SiO2(101) surface (α-cristobalite) bearing 4.9 OH/nm² as single silanols, reaction O-Cu(hfac)* + H2 → O-CuH* + Hhfac (co-reactant's ligand exchange; following O-H* + Cu(hfac)2 → O-Cu(hfac)* + Hhfac; the grafted Cu is bonded to one O of the surface), A = 1.63 nm² per surface cell; transition-state theory on r2SCAN+rVV10 (remark: this method missed its lab check on barriers; the products lie above the transition state); base-10 logarithm of the per-site rate (s⁻¹, per free site) of barrier crossing from the gas at 1 Torr and 100 °C -8.5; base-10 logarithm of the per-site rate (s⁻¹, per free site) of barrier crossing from the gas at 1 Torr and 200 °C -5.9; base-10 logarithm of the per-site rate (s⁻¹, per free site) of barrier crossing from the gas at 1 Torr and 300 °C -4.2; base-10 logarithm of the per-site rate (s⁻¹, per free site) of barrier crossing from the gas at 1 Torr and 400 °C -3.0; base-10 logarithm of the rate constant (s⁻¹) at 100 °C, with the adsorbed state as the initial state -3.3; base-10 logarithm of the rate constant (s⁻¹) at 200 °C, with the adsorbed state as the initial state -0.3